## delta1-molybdenum mononitride (11-20), 7.1 Å film
DFT (LDA) results
remark: doubtful: it includes the strain energy of another functional's geometry
surface energy: 2.5 J/m2

## Ti2HfCN2 (Immm), (010) surface, 8.9 Å film
PET-OMat-S (machine-learned potential) results
surface energy: 1.1 J/m2

## orthorhombic ordered W0.6Mo0.4Si2 (010) (Fmmm, No. 69), 7.8 Å film
WC results
surface energy: 2.7 J/m2

## trigonal MgSn2Br6 (10-10) (P-31m, No. 162), 18.2 Å film
vdW-DF-C09 results
remark: doubtful: it includes the strain energy of another functional's geometry
surface energy: 0.3 J/m2

## VNbN2 (P3m1), (11-20) surface, 6.2 Å film
DFT (PBE) results
surface energy: 1.4 J/m2

## MgCdSe2 (Pmn21), (110) surface, 7.6 Å film
PET-OMat-S (machine-learned potential) results
surface energy: 0.6 J/m2

## CuPt-ordered In2SbAs (R3m), (11-20) surface, 8.9 Å film
DFT (LDA) results
remark: doubtful: it includes the strain energy of another functional's geometry
surface energy: 0.5 J/m2

## orthorhombic PtSi (Pnma), (001) surface, 14.8 Å film
DFT (LDA) results
remark: doubtful: it includes the strain energy of another functional's geometry
surface energy: 1.8 J/m2